Computed values

When a surface Si atom (bonded to 4 O, and to S of the adsorbate; 1.5 Å below the adsorbate-free surface's top heavy atom) beside intact adsorbed PhSH on dried amorphous SiO2, with strained, exposed Si and 1.4 free OH per nm² (coverage 0.69 per nm²) is calculated with r²SCAN on r²SCAN+rVV10 geometries (remark: one small patch, and a learned potential made the glass; the surface is metastable, as it has a lower form), the Bader charge of Si (ground state) is 3.16 e and the Bader charge of Si (with the core hole, counting its charge) is 3.04 e.